First-principles data

1. hexagonal Mg3RhIn3 (P6_3/mmc, no. 194): DFT (r2SCAN) bulk modulus 54 GPa
2. La2Al2I (P63/mmc): r2SCAN+rVV10 bulk modulus 53 GPa
3. triclinic C9H13EuN4O9 (P-1, no. 2): r2SCAN+rVV10 bulk modulus 33 GPa
4. hexagonal Th7Ni3 (P6_3mc, no. 186): DFT (r2SCAN) bulk modulus 74 GPa
5. rocksalt RbCl: r2SCAN+rVV10 bulk modulus 19 GPa [measured: bulk modulus 15.6 GPa (ultrasonic)]
6. hexagonal SrY2Zn6 (P6/mmm, no. 191): DFT (r2SCAN) bulk modulus 59 GPa
7. Na4SnSe4 (P-421c): r2SCAN+rVV10 bulk modulus 25 GPa
8. monoclinic Fe2Ni6Ga (C2/m, no. 12): DFT (r2SCAN) bulk modulus 195 GPa
9. tetragonal SrPtSi3 (I4mm, no. 107): DFT (r2SCAN) bulk modulus 106 GPa
10. tetragonal PdPtSn4 (P4/mmm, no. 123): DFT (r2SCAN) bulk modulus 99 GPa
11. CdVO3 (Pnma): r2SCAN+U bulk modulus 94 GPa
12. hexagonal Pd2Ga (P6_3/mmc, no. 194): DFT (r2SCAN) bulk modulus 169 GPa
13. monoclinic Al3AsTe3 (Cm, no. 8): r2SCAN+rVV10 bulk modulus 44 GPa
14. tetragonal AgInSiSe4 (I-4, no. 82): r2SCAN+rVV10 bulk modulus 34 GPa
15. triclinic C23H32O6 (P1, no. 1): r2SCAN+rVV10 bulk modulus 16 GPa
16. cubic Fe8RuS8 (Fm-3m, no. 225): DFT (r2SCAN) bulk modulus 86 GPa